DFT-r2SCAN gives dissolved Al in iridium monosilicide (IrSi) [Pnma] (rich limits from the elemental reference phases or the onset of spontaneous vacancy formation, neglecting secondary compound phases) (remark: not checked against measurements) an equilibrium activation energy for diffusion by the interstitial mechanism, relative to its most stable site (Ir-rich limit) of 3.05 eV and an equilibrium activation energy for diffusion by the interstitial mechanism, relative to its most stable site (Si-rich limit) of 2.82 eV.

optB86b-vdW on r²SCAN geometries gives dissolved Re in TiC [Fm-3m] (rich limits set by the pure elements or spontaneous vacancies, ignoring other compounds) (remark: not checked against measurements) an equilibrium activation energy for diffusion by the interstitial mechanism, relative to its most stable site (Ti-rich limit) of 9.35 eV and an equilibrium activation energy for diffusion by the interstitial mechanism, relative to its most stable site (C-rich limit) of 10.21 eV.